DFT results

Compound & Space group & Functional & ⟨V$_{Bader}$⟩(K) [Å³] & ⟨V$_{Bader}$⟩(Hg) [Å³] & ⟨V$_{Bader}$⟩(Rh) [Å³] & ⟨V$_{Bader}$⟩(Cl) [Å³] \\
\hline
KHgRhCl$_{6}$ & P$\bar{3}$1c & r2SCAN+rVV10 & 21.4 & 20.5 & 13.1 & 30.7 \\